Within r²SCAN, the (10-1) facet of Cs2KRh(CN)6 (space group P2_1/c) (N-terminated, with CN and CN beneath) is found to have an occupied surface-state energy referenced to the valence band top of 0.52 eV and an average surface stress (fxx + fyy)/2 (positive in tension) of -0.2 N/m.

The (011) surface of Na2Pd3O4 (space group Immm) (ending in Pd over O, from the bulk band edges) was studied in r²SCAN, where its E_vac − E_CBM equals 3.60 eV.

Ca-site Na in Li2CaGeO4 (space group I-42m) (in the growth that favours it most) was studied in r2SCAN with HSE06 band edges (remark: further charges may be stable), where its defect formation energy E^f for a mid-gap Fermi level equals -0.33 eV.

cubic Laves phase PuNi2 was studied in r²SCAN, where its calculated band gap equals 0.00 eV.

The (010) surface of In5As3S3 (space group Pmm2) (ending in InAs over InAs and InS, from the bulk band edges) was studied in r2SCAN+rVV10, where its E_vac − E_CBM equals 4.32 eV.

Within r²SCAN, the (10-11) facet of Ba3Y4O9 (space group R32) (O-terminated, with O and Ba beneath, from the bulk band edges) is found to have an ionization potential (IP) of 4.75 eV.

Al on Mg's site in MgSiAsP (space group Cc) was studied in HSE06, where its E(+/0) - E_VBM equals 1.82 eV and its donor ionization energy (+/0) equals 0.04 eV.

O-site N in Na2LuMoO4(PO4) (space group Ibca) (site 16f at 0.04 0.13 0.77) was studied in r2SCAN with HSE06 band edges (remark: further charges may be stable), where its E(3+/2+) - E_VBM equals 1.50 eV, its E_CBM - E(3+/2+) equals 4.21 eV, its E(2+/+) - E_VBM equals 1.62 eV, its E_CBM - E(2+/+) equals 4.09 eV, its E(+/0) - E_VBM equals 2.29 eV and its donor ionization energy (+/0) equals 3.42 eV.

The (001) facet of CaMgAu (space group Pnma) (Ca-terminated, with Au beneath) was studied in r²SCAN, where its average surface stress (fxx + fyy)/2 (positive in tension) equals 0.1 N/m.

Within r²SCAN, the (110) facet of La2AgF8 (space group C2/m) (F-terminated, with Ag beneath, from the bulk band edges) is found to have an E_vac − E_CBM of 5.95 eV.

Within r²SCAN, the (010) facet of ZnAs (space group Pbca) (Zn-terminated, with As beneath) is found to have a calculated E_gap at the surface of 0.62 eV.

The (110) facet of La5Ni6In11 (space group Cmmm) (terminated by a half layer of In, with La and Ni beneath) was studied in r²SCAN, where its surface energy γ equals 1.13 J/m^2.